First-principles data

| compound | symmetry | system | theory | remark | result |
|---|---|---|---|---|---|
| ZrZnGa2 | P4/mmm | - | GGA-PBEsol | without LO-TO splitting | ω_max(Γ) 243 cm^-1 |
| CsNbO3 | R3m | - | MS-PBEl | - | formation energy per atom -2.29 eV/atom |
| Hf2NaN3 | P-3m1 | under biaxial strain of +0.5% in the (0001) plane | HSE | - | cell length a 3.256 Å; lattice constant c 8.320 Å; ρ_calc 9.175 g/cm^3; nearest-neighbor distance averaged over all atoms 2.231 Å; d_min(Na–first shell) 2.590 Å; distance from Na to its farthest first-shell neighbor 2.590 Å |
| MgCdTe2 | Pmc21 | - | GGA-PBEsol | - | formation energy per atom -0.60 eV/atom |